Computed values

With r²SCAN molecular dynamics, we obtain for one impact of a neutral 35 eV Ar atom on clean W(110) (normal impact, in-plane distance from the aim point 0.87 Å for outermost-layer W and 0.84 Å for W at depth 2.1 Å, sample at 0 K, depths referenced to the topmost host atom, negative outward) (remark: one trajectory, not a mean) a nearest-neighbor distance of the projectile at t = 29 fs of 1.59 Å, a nearest-neighbor distance of the projectile at t = 36.6 fs of 1.89 Å, a nearest-neighbor distance of the projectile at t = 51.9 fs of 2.22 Å, a nearest-neighbor distance of the projectile at t = 65.2 fs of 3.28 Å, a nearest-neighbor distance of the projectile at t = 71.8 fs of 3.59 Å and a nearest-neighbor distance of the projectile at t = 84.8 fs of 4.44 Å.

With r²SCAN molecular dynamics, we obtain for one impact of a neutral 6.8 eV Xe atom on clean Pt(111) (polar angle of incidence 30°, impact parameters of 1.27 Å and 1.59 Å with respect to two first-layer Pt atoms, surface temperature 0 K, depth counted downward from the top host atom) (remark: one trajectory, not a mean) a nearest-neighbor distance of the projectile at t = 120.9 fs of 2.40 Å, a nearest-neighbor distance of the projectile at t = 156.9 fs of 2.59 Å, a nearest-neighbor distance of the projectile at t = 192.9 fs of 3.03 Å, a nearest-neighbor distance of the projectile at t = 228.9 fs of 3.48 Å, a nearest-neighbor distance of the projectile at t = 300.9 fs of 4.37 Å and a nearest-neighbor distance of the projectile at t = 336.9 fs of 4.74 Å.